Calculated properties

Calculations on Cs2FeCdC6N6 [Fm-3m] (at 4 GPa) with DFT (PBEsol) (remark: without LO-TO splitting) yield a highest-frequency Γ mode without LO–TO splitting of 2233 cm⁻¹.
With HSE06 hybrid DFT, we obtain for trigonal BiMg4 [P-3m1] (remark: without LO-TO splitting) a highest-frequency Γ mode without LO–TO splitting of 248 cm⁻¹.
With DFT (PBEsol), we obtain for cubic BiIrTi6 [Pm-3] (+1.5% biaxial strain in the (001) plane, other dimensions held) (remark: without LO-TO splitting) a highest-frequency Γ mode without LO–TO splitting of 301 cm⁻¹.
Calculations on InAl4SbAs4 [Imm2] with DFT (PBEsol) (remark: without LO-TO splitting) yield a highest-frequency Γ mode without LO–TO splitting of 364 cm⁻¹.
With DFT (PBEsol), we obtain for monoclinic GaInTi4 [C2/m] (remark: without LO-TO splitting) a highest-frequency Γ mode without LO–TO splitting of 284 cm⁻¹.
With DFT (PBEsol), we obtain for Pd5Sn7 [I4mm] (-4.5% uniaxial strain along [100]) (remark: without LO-TO splitting) a highest-frequency Γ mode without LO–TO splitting of 210 cm⁻¹.
With HSE06 hybrid DFT, we obtain for Ir2InGa [P4/mmm] (remark: without LO-TO splitting) a highest-frequency Γ mode without LO–TO splitting of 235 cm⁻¹.
Calculations on rhombohedral FeLa2Ba [R3m] with r2SCAN meta-GGA (remark: without LO-TO splitting) yield a highest-frequency Γ mode without LO–TO splitting of 116 cm⁻¹.
Calculations on orthorhombic ZnCu2SiS4 [Pmn21] (+1.5% uniaxial strain along [001]) with DFT (PBEsol) (remark: without LO-TO splitting) yield a highest-frequency Γ mode without LO–TO splitting of 508 cm⁻¹.
With DFT (PBEsol), we obtain for WMoSn [I4/mmm] (-1% biaxial strain in the (001) plane) (remark: without LO-TO splitting) a highest-frequency Γ mode without LO–TO splitting of 256 cm⁻¹.
Calculations on orthorhombic PbSi3CGe3 [Pmm2] with HSE06 hybrid DFT (remark: without LO-TO splitting) yield a highest-frequency Γ mode without LO–TO splitting of 763 cm⁻¹.
With DFT (PBEsol), we obtain for RbCdSbBr3Cl3 [P1] (remark: without LO-TO splitting) a highest-frequency Γ mode without LO–TO splitting of 226 cm⁻¹.
With DFT (PBEsol), we obtain for rhombohedral Pb3CdSe3Te [R3m] (remark: without LO-TO splitting) a highest-frequency Γ mode without LO–TO splitting of 180 cm⁻¹.
Calculations on tetragonal GaIn5Rh4Ru2 [I4mm] (+3% uniaxial strain along [110]) with PET-MAD-S 1.6 (machine-learned potential) (remark: without LO-TO splitting) yield a highest-frequency Γ mode without LO–TO splitting of 227 cm⁻¹.
Calculations on TiFeIrZn [F-43m] with r2SCAN meta-GGA (remark: doubtful: the result may have an error that comes from the set-up or the analysis; without LO-TO splitting) yield a highest-frequency Γ mode without LO–TO splitting of 216 cm⁻¹.
With DFT (PBEsol), we obtain for hexagonal SnTi2 [P63/mmc] (-3% biaxial strain in the (0001) plane) (remark: without LO-TO splitting) a highest-frequency Γ mode without LO–TO splitting of 304 cm⁻¹.
Calculations on tetradymite (Bi2Te2S) with DFT-LDA (remark: without LO-TO splitting) yield a highest-frequency Γ mode without LO–TO splitting of 198 cm⁻¹.
With r2SCAN meta-GGA, we obtain for wurtzite-derived Mg2PN3 (+2% biaxial strain in the (100) plane, other dimensions held) (remark: without LO-TO splitting) a highest-frequency Γ mode without LO–TO splitting of 975 cm⁻¹.
Calculations on tetragonal Hg4BeSe5 [I-4] with DFT (PBEsol) (remark: without LO-TO splitting) yield a highest-frequency Γ mode without LO–TO splitting of 449 cm⁻¹.
With r2SCAN meta-GGA, we obtain for hexagonal NaRb2P [P63/mmc] (+0.75% biaxial strain in the (0001) plane) (remark: without LO-TO splitting) a highest-frequency Γ mode without LO–TO splitting of 178 cm⁻¹.
Calculations on tetragonal AgPd2W [P4/mmm] with PET-MAD-S 1.6 (machine-learned potential) (remark: without LO-TO splitting) yield a highest-frequency Γ mode without LO–TO splitting of 216 cm⁻¹.
Calculations on TaZrC [P31m] with SevenNet-0 (machine-learned potential) (remark: without LO-TO splitting) yield a highest-frequency Γ mode without LO–TO splitting of 555 cm⁻¹.
With DFT (PBEsol), we obtain for tetragonal Au4Si [I-42m] (-3% uniaxial strain along [110]) (remark: without LO-TO splitting) a highest-frequency Γ mode without LO–TO splitting of 334 cm⁻¹.
With PET-OMAD-S (machine-learned potential), we obtain for hexagonal InTaTiC [P-6m2] (remark: without LO-TO splitting) a highest-frequency Γ mode without LO–TO splitting of 677 cm⁻¹.